Calculated properties

Compound  Space group  Case  Method  Remark  Result
Ni4Zn3Al  I4/mmm  at 5 GPa  PBEsol+DMFT  -  maximum PM-phase persistent d-shell moment 0.036 μ_B; maximum instantaneous local moment of a d shell 0.916 μ_B; quasiparticle mass enhancement 1.206
SnZn4Te5  P3m1  -  hybrid DFT (HSE06)  doubtful: the run may have ended in a false, metastable or unconverged electronic or spin state  calculated lowest direct bandgap 1.003 eV
In2Al2P3As  Amm2  -  PET-OMat-S (machine-learned potential)  -  formation enthalpy -0.39 eV per atom
BaLaCu4  P6/mmm  -  DFT (r2SCAN)  -  minimum optical phonon frequency ω_min at the Γ point (imaginary modes negative) 50.04 cm^-1; phonon-limited basal-plane resistivity at room temperature 27.89 micro-ohm cm; phonon contribution to the c-axis resistivity at room temperature 91.38 micro-ohm cm; λ 0.486; mean free path le of conduction electrons at room temperature 4.718 nm
In3Ga4As7  R3m  -  DFT (r2SCAN)  -  lattice constant a 4.141 angstrom; c-axis length 71.26 angstrom; ρ_calc 5.403 g/cm3; average nearest-neighbor distance 2.492 angstrom
MgCu4P2  P42/mnm  -2.4% biaxial strain in the (001) plane, other dimensions held  hybrid DFT (HSE06)  -  calculated band gap Eg 0.00 eV
BaPtZn  P63/mmc  +1% uniaxial strain along [11-20]  hybrid DFT (HSE06)  -  minimum optical phonon frequency ω_min at the Γ point (imaginary modes negative) 47.73 cm^-1
c-BN  -  -1.2% uniaxial strain along [001]  non-SCC DFTB (tight binding)  -  energy relative to the unstrained structure 1.797 meV/atom; longitudinal stress in uniaxial tension (+) or compression (−) -7.585 GPa
Ti5Si  Cmmm  -  hybrid DFT (HSE06)  -  N(E) within ~0.2 eV of EF 0.504 states/eV per atom
PtAu2  C2/m  +2.4% uniaxial strain along [100]  r2SCAN+SOC  -  calculated band gap Eg 0.00 eV
NbMo2  Cmcm  at 6 GPa  DFT (r2SCAN)  -  V/N 16.0 A^3/atom
ZrWSn2Se8  C2/m  -  r2SCAN+D3(BJ)-ATM  -  V/N 26.0 A^3/atom
Ba2Cu3AgO4  C2/m  -  PET-OMat-S (machine-learned potential)  without LO-TO splitting  highest-frequency Γ mode without LO–TO splitting 598 cm^-1
Hf3TiCN3  Pm-3m  -  r2SCAN+SOC  -  V/N 11.4 A^3/atom
CaGe2Zn2  I4/mmm  on the lattice of CaCu2Zn2  DFT (r2SCAN)  -  N(E) within ~0.2 eV of EF 0.240 states/eV per atom; intraband plasma frequency ωp (isotropic average) 4.141 eV; ħω_p,ab 4.359 eV; c-axis unscreened plasma energy 3.667 eV; ρ × λ (directional average) 23.18 10⁻¹⁶ Ω m²; basal-plane ρλ 21.99 10⁻¹⁶ Ω m²
SrCaCdAsSb  Cmc21  +1% uniaxial strain along [100]  MACE-MPA-0 (machine-learned potential)  -  energy relative to the unstrained structure 0.553 meV/atom; longitudinal stress in uniaxial tension (+) or compression (−) 0.599 GPa